Computed values

Cs2AgAuBr5Cl (space group Fmm2) | GGA-PBEsol | harmonic mean of the directional hole effective masses: 0.252 m0 | formation energy referenced to the I4/mmm phases of Cs₂AgAuCl₆ and Cs₂AgAuBr₆: 2.83 meV atom⁻¹
Na₂MgSnSe₄ (space group I-4, tetragonal) | LDA | harmonic mean of the directional hole effective masses: 0.497 m0
KTaO3 (space group Amm2) | GLLB-SC (remark: doubtful) | harmonic mean of the directional hole effective masses: 1.714 m0
Ga₄Se₃S (space group C2/m, monoclinic), nanosheet, 1-layer slab | r2SCAN+rVV10 (remark: doubtful) | harmonic mean of the directional hole effective masses: 3.072 m0
HfTeSCl₂ (space group Cm, monoclinic) | rev-vdW-DF2 (remark: doubtful) | harmonic mean of the directional hole effective masses: 0.583 m0
Pb₂Cl₅F (space group I4mm, tetragonal) | r²SCAN | harmonic mean of the directional hole effective masses: 1.268 m0
CsRb₃Ag₂PAs (space group Pm, monoclinic) | GGA-PBEsol | harmonic mean of the directional hole effective masses: 1.568 m0 | formation energy referenced to the Amm2 phases of Cs₄Ag₂PAs and Rb₄Ag₂PAs: 4.710 meV atom⁻¹
WMoSSe₃ (space group P2₁/m, monoclinic) | r2SCAN+D3(BJ) | harmonic mean of the directional hole effective masses: 0.862 m0
BeZnTe2 (space group Pmc21) | GGA-PBEsol | harmonic mean of the directional hole effective masses: 0.321 m0 | polycrystalline shear modulus in the Voigt-Reuss-Hill approximation: 30.59 GPa | VRH Young's modulus: 77.42 GPa | VRH Poisson's ratio: 0.266 | aggregate compressional wave velocity V_P: 4.175 km s⁻¹ | v_t (polycrystal): 2.358 km s⁻¹
BaFeO6I (space group P312) | TASK (remark: not the ground state; doubtful) | harmonic mean of the directional hole effective masses: 3.920 m0
MgHgTe₂ (space group I-42d, tetragonal) | N12 | harmonic mean of the directional hole effective masses: 0.206 m0 | polycrystalline shear modulus in the Voigt-Reuss-Hill approximation: 13.30 GPa | VRH Young's modulus: 35.54 GPa | C11: 46.45 GPa | C12: 30.54 GPa
La2ScInO6 (space group P21/c) | GGA-PBEsol (remark: doubtful) | harmonic mean of the directional hole effective masses: 1.406 m0
CdBeZnHgTe₄ (space group I-4, tetragonal) | HSEsol | harmonic mean of the directional hole effective masses: 0.224 m0
LiBaSr₃B₃N₆ (space group R-3m, rhombohedral) | GGA-PBEsol | harmonic mean of the directional hole effective masses: 0.734 m0
Pb6STe5 (space group P-3m1) | vdW-DF-cx | harmonic mean of the directional hole effective masses: 0.130 m0
CsIBrF (space group I4/mmm, tetragonal) | HISS | harmonic mean of the directional hole effective masses: 1.815 m0